{"compound": "LuMn2Ge2 (100)", "space_group": "No. 139", "system": "film 5.8 angstroms in thickness", "method": "hybrid DFT (HSE06)", "total magnetic moment per atom [Bohr magnetons per atom]": 1.38}
{"compound": "WSi (110)", "space_group": "No. 129", "system": "film 11.2 angstroms in thickness", "method": "hybrid DFT (HSE06)", "D(E) averaged from about 0.2 eV below to about 0.2 eV above E_F [states/eV per atom]": 0.302}
{"compound": "CoCuIn3", "space_group": "P3m1", "system": "(11-20) surface, 8.8 Å film", "method": "DFT (LDA)", "work function φ [eV]": 4.41}
{"compound": "Ir16NiPt", "space_group": "No. 12", "method": "DFT (LDA)", "D(E) averaged from about 0.4 eV below to about 0.4 eV above E_F [states/eV per atom]": 1.057}
{"compound": "Ti4Au4Al3Tl", "space_group": "No. 215", "method": "DFT-PBEsol", "remark": "doubtful", "orientationally averaged effective hole mass (harmonic average) [mₑ]": 0.783}
{"compound": "Hf2N2O", "space_group": "C2/m", "system": "C substituting for N (next to 4 Hf and 1 N), 8.33% C", "method": "DFT-PBEsol", "cell spin magnetic moment [μ_B]": 0.999, "maximum spin magnetic moment on a single atom [μ_B]": 0.211}
{"compound": "WRh3 (001)", "space_group": "No. 59", "system": "film 4.7 angstroms in thickness", "method": "rev-vdW-DF2", "work function φ [eV]": 5.01}
{"compound": "MgHgZn2S4", "space_group": "R3m", "system": "I substituting for S (next to 1 Hg and 3 Mg), 1 in 16", "method": "DFT (LDA)", "calculated largest spacing between adjacent energy levels near the Fermi level [eV]": 0.520, "calculated HOMO-LUMO gap [eV]": 0.000}
{"compound": "inverse Heusler Mn2CoSb", "system": "neutral Sb_Co, supercell size: 32 atoms", "method": "DFT (r2SCAN)", "remark": "doubtful: the run may have ended in a false, metastable or unconverged electronic or spin state", "D(E) averaged from about 0.4 eV below to about 0.4 eV above E_F [states/eV per atom]": 0.695, "spin polarization ratio near the Fermi energy [%]": -35.41, "cell spin magnetic moment [μ_B]": 57.02, "maximum spin magnetic moment on a single atom [μ_B]": 3.635}
{"compound": "orthorhombic tantalum(V) nitride", "method": "hybrid DFT (HSE06)", "calculated bandgap [eV]": 2.21}
{"compound": "KGdTe2 (11-20)", "space_group": "No. 166", "system": "film 8.9 angstroms in thickness", "method": "DFT-PBEsol", "IP [eV]": 4.54}
{"compound": "CaCuZnAl", "space_group": "No. 160", "system": "neutral V_Al, 32-atom supercell, elemental reference states", "method": "PET-OMat-S (machine-learned potential)", "defect formation enthalpy ΔH_f [eV]": 1.45}
{"compound": "V6CrGe", "space_group": "Pm-3", "system": "neutral Ge-on-Cr antisite, 32-atom cell, from the pure elements", "method": "r2SCAN+rVV10", "defect formation enthalpy ΔH_f [eV]": -2.05}
{"compound": "PdAg5Sn2", "space_group": "P3m1", "method": "DFT (r2SCAN)", "ΔH_f [eV atom⁻¹]": 0.06}
{"compound": "LaPt2AlSi", "space_group": "No. 129", "system": "neutral Al_Pt (5-fold site), supercell size: 40 atoms", "method": "rVV10", "D(E) averaged from about 0.4 eV below to about 0.4 eV above E_F [states/eV per atom]": 0.621}
{"compound": "Zr3NbSe8", "space_group": "No. 166", "system": "free-standing 2D crystal, 2 ML", "method": "DFT (LDA)", "calculated bandgap [eV]": 0.00}
{"compound": "brownmillerite Sr2In2O5", "space_group": "No. 46", "system": "Al_In (6-fold site), 1 out of 8", "method": "DFT-PBEsol", "calculated largest spacing between adjacent energy levels near the Fermi level [eV]": 1.369, "calculated HOMO-LUMO gap [eV]": 1.369}
{"compound": "BaYIn2", "space_group": "No. 123", "system": "La_Ba, 1 out of 8", "method": "DFT (r2SCAN)", "D(E) averaged from about 0.4 eV below to about 0.4 eV above E_F [states/eV per atom]": 0.617}
{"compound": "Ag2HgGeS3Te (010)", "space_group": "No. 8", "system": "film 12.0 angstroms in thickness", "method": "WC", "remark": "doubtful: it includes the strain energy of another functional's geometry", "surface energy per unit area [J m⁻²]": 0.35}
{"compound": "InSb2Te4", "system": "neutral Te_In in a sheet, 28-atom supercell, elemental reference states", "method": "DFT (r2SCAN)", "remark": "doubtful", "defect formation enthalpy ΔH_f [eV]": 1.34}
{"compound": "Ag2ZnSiO4", "space_group": "No. 7", "system": "Cl_O (site 1 of 4), 1 out of 16", "method": "HLE16", "calculated largest spacing between adjacent energy levels near the Fermi level [eV]": 2.596, "calculated HOMO-LUMO gap [eV]": 0.000}
{"compound": "ordered PtS0.75Se1.25", "space_group": "No. 8", "system": "free-standing 2D crystal, 2 ML", "method": "r2SCAN+D3(BJ)-ATM", "calculated bandgap [eV]": 0.84}
{"compound": "Mg3Y3Pd2Au", "space_group": "P-62m", "system": "(10-10) surface, 19.3 Å film", "method": "PET-MAD-S 1.6 (machine-learned potential)", "surface energy per unit area [J m⁻²]": 1.23}
{"compound": "La2Pd5Ge2", "space_group": "No. 123", "system": "neutral Pd_Ge, supercell size: 36 atoms", "method": "DFT (r2SCAN)", "D(E) averaged from about 0.4 eV below to about 0.4 eV above E_F [states/eV per atom]": 0.409}